Simulation summary

Q: What does RPBE-D3//r2SCAN+rVV10 give for H2O adsorbed on dried amorphous SiO2, with strained, exposed Si and 1.4 free OH per nm² (coverage 0.69 per nm², reacted: split into OH (on Si) and H (on O), 1 O-H bond opened) (remark: the same calculation in r2SCAN+rVV10 missed its lab check; one small patch, and a learned potential made the glass; the surface is metastable, as it has a lower form; other products may be lower)?
A: The reactive adsorption energy from the gas (negative if exothermic) is -1.67 eV.

Q: What does optB88-vdW//rev-vdW-DF2 give for *CCCCC → *CCC + *C2 on the Si-terminated (101̄2) facet of TaSi₂ (remark: not checked against measurements; the surface itself rearranges)?
A: The reaction energy (each species adsorbed separately) is -0.38 eV.

Task: estimate the DD-RSH-CAM result for P on Ge's site in rutile GeO2 (P42/mnm) (remark: a further charge may be stable; this method missed its lab check).
Answer: highest stable charge 1 e and lowest stable charge 0.00 e

Task: estimate the optB88-vdW//rev-vdW-DF2 result for the CH₃NCH₂* → CH₃NCH* + H* step on the Al-terminated γ-TiAl(110) slab (remark: the same calculation in rev-vdW-DF2 missed its lab check).
Answer: activation barrier from the adsorbed reactant 0.39 eV and energy of the transition state relative to the gas-phase reactant -1.13 eV

Q: What does r2SCAN+rVV10 give for a vacuum-separated Hf₀.₅Zr₀.₅O₂ (101) slab containing 5 cation planes and constructed from the tetragonal structure (space group P42/nmc) (Miller indices referred to a 3.6 × 3.6 × 5.2 Å cell, alternating Hf and Zr planes, 2×1 supercell, clean surfaces) (remark: not checked against measurements; the k-mesh can miss a band edge)?
A: The ionisation energy (mean of both faces) is 7.14 eV, the electron affinity (mean of both faces) is 2.76 eV and the calculated band gap (counting any surface states) is 4.38 eV.

Q: What does LAK on r2SCAN geometries give for an O atom (bonded to 1 In, 1 Ga and 1 Zn at 1.83 to 2.12 Å) in low-density a-InGaZnO₄ (ρ = 5.24 g/cm³) (undefected host, quenched structure no. 5) (remark: such values missed their lab check; a learned potential made the glass)?
A: The quadrupole coupling C_Q of ¹⁷O is 5.36 MHz.

Task: estimate the ωB97M-V//r2SCAN+rVV10 result for the reaction O-H* + HfCp2Me2 → O-Hf(C5H5)2Me* + CH4 (HfCp2Me2 = bis(cyclopentadienyl)dimethylhafnium) at a full inhibitor layer of trimethoxy(propyl)silane (bound by Si(nPr)(OMe)3 + H* → SiC5H13O2* + CH4O; 2.5 per nm²), less one molecule per cell, on a-HfO₂ slab with 6.7 surface OH per nm² (simulation cell cross-section 1.19 nm²) (remark: not checked against measurements; one patch of a glass that a learned potential made).
Answer: transition-state energy (relative to the separated reactants) 0.32 eV, activation barrier (from the adsorbed state) 1.51 eV, shift of the transition-state energy by the inhibitor (inhibited less uninhibited surface, each at its best site) 0.65 eV, reaction energy (from the separated reactants to the adsorbed products) -1.79 eV and reaction energy (from the separated reactants to the separated products) -1.79 eV

Task: estimate the dielectric-dependent range-separated hybrid r2SCAN result for the S monovacancy in 4% biaxially tensile-strained freestanding single-layer 2H-WS₂.
Answer: most stable charge with Fermi level in mid gap 0.00 e, highest stable charge 0.00 e and lowest stable charge -1 e